Simulation summary

Compound & Symmetry & System & Method & Remark & γ$_{surf}$ [J/m2] \\
\hline
Pd$_6$InBi$_2$ (10$\bar{1}$0) & P$\bar{6}$2m & film 19.5 angstroms in thickness & DFT-HSE06 & doubtful: it includes the strain energy of another functional's geometry & 1.0 \\
FeCo$_4$Ni$_3$ (11$\bar{2}$0) & R3m & film 4.9 angstroms in thickness & DFT-PBEsol & - & 2.8 \\
V$_2$Ni$_3$ (110) & Cmcm & film 8.3 angstroms in thickness & DFT-r2SCAN & - & 2.6 \\
Mg$_2$Cd$_2$S$_3$Te (11$\bar{2}$0) & P3m1 & film 8.4 angstroms in thickness & vdW-DF2 & doubtful: it includes the strain energy of another functional's geometry & 0.3 \\